Simulation summary

| formula | space group | case | method | remark | result |
|---|---|---|---|---|---|
| chromium hafnium tantalum carbide Cr3Hf2Ta3C8 | P2/m | - | vdW-DF2 | - | net magnetization 0.30 Bohr magnetons per atom |
| La4Pd3Rh intermetallic | P-1 | - | PBEsol | - | N(E) within ~0.4 eV of E_F 0.693 states/eV per atom |
| NiCu7 intermetallic | I4/mmm | - | SG4 | - | elastic stiffness coefficient c33 215.3 GPa; elastic stiffness coefficient c44 101.3 GPa; Poisson's ratio (Voigt–Reuss–Hill average) 0.335; longitudinal wave velocity of the polycrystalline aggregate 5.272 km/s; v_t (polycrystal) 2.629 km/s; Debye temperature (elastic) 392.2 K |
| niobium titanium phosphide NbTi3P2 | I4mm | - | r2SCAN+SOC | - | volume per atom 14.9 Å³/atom |
| BaAg2GeSSe3 | Cm | - | PBEsol | - | volume per atom 25.2 Å³/atom |
| Sc5PtAu4 | P4/mmm | - | AM05 | doubtful: it includes the strain energy of another functional's geometry | enthalpy of formation -0.89 eV/atom |
| C20H16Br4InS8Se8 | P-1 | at 2 GPa | HSE06+D3(BJ) | - | calculated VBM–CBM gap 0.00 eV |
| CuAlTe2 (copper aluminum ditelluride) | Ama2 | - | r2SCAN | - | ΔE vs. I-42d order 39.51 meV/atom |
| IrNiCu2Ag3 intermetallic | Cm | - | PBEsol | - | enthalpy of formation 0.26 eV/atom |
| Be3CdS4 | P-43m | on the lattice of Be3ZnS4 | PBEsol | - | ⟨d_NN⟩ 2.126 angstrom; mean Cd-site bond distance (CN = 4) 2.374 angstrom |
| RuCu11 | C2/m | - | HSE06 | - | volume per atom 12.1 Å³/atom |
| niobium antimonide Nb5Sb | Cmmm | on the lattice of Nb5Bi | PBEsol | - | N(E) within ~0.2 eV of E_F 0.869 states/eV per atom |
| Ta4VFe3 intermetallic | I4/mmm | - | MACE-MPA-0 (machine-learned potential) | without LO-TO splitting | maximum zone-center phonon frequency (no LO-TO splitting) 240 cm-1 |
| Cu2MgSnS2Se2 | C2 | - | r2SCAN | - | CBM effective mass 0.11 m0 |
| RuIrNi3Al5 intermetallic | P4mm | +2% biaxial strain in the (001) plane | PET-OMAD-S (machine-learned potential) | - | ΔE vs. the undeformed cell 8.183 meV/atom; mean in-plane normal stress in the tension-positive convention 5.382 GPa |
| chromium molybdenum nitride Cr4MoN3 | P6_3/mmc | - | PBEsol | not the ground state; doubtful | net magnetization 0.42 Bohr magnetons per atom |
| PtPd3Ni4 intermetallic | I4/mmm | - | v2-sregTM | - | N(E) within ~0.2 eV of E_F 1.270 states/eV per atom; spin polarization around the Fermi energy -72.51 %; maximum local spin moment 0.818 Bohr magnetons |
| lanthanum nickel phosphide La2Ni4P3 | I-4m2 | - | r2SCAN | - | N(E) within ~0.2 eV of E_F 0.284 states/eV per atom; G_VRH 65.93 GPa; VRH Young's modulus 169.9 GPa; elastic stiffness coefficient c11 232.2 GPa; elastic stiffness coefficient c12 81.14 GPa; elastic stiffness coefficient c13 87.11 GPa |
| Ba3V2O7 | I4/mmm | no spin | SCAN+rVV10 | - | N(E) within ~0.4 eV of E_F 0.359 states/eV per atom |
| MoWCo4Ni2 | Cmmm | -1.2% biaxial strain in the (010) plane | r2SCAN | - | N(E) within ~0.2 eV of E_F 1.064 states/eV per atom; ΔE vs. the undeformed cell 3.939 meV/atom; mean in-plane normal stress in the tension-positive convention -4.856 GPa |
| hafnium manganese arsenide HfMn2As2 | I4/mmm | - | PBEsol | - | enthalpy of formation -0.35 eV/atom |
| NiAgCu6 | Pmm2 | - | PET-OMat-S (machine-learned potential) | - | enthalpy of formation 0.07 eV/atom |
| Au4MnSe4 | I-42m | on the lattice of Au4MnTe4 | PBEsol | - | net magnetization 0.36 Bohr magnetons per atom |
| cesium vanadium selenide CsVSe2 | C2/c | no spin | PBEsol | - | calculated VBM–CBM gap 0.00 eV |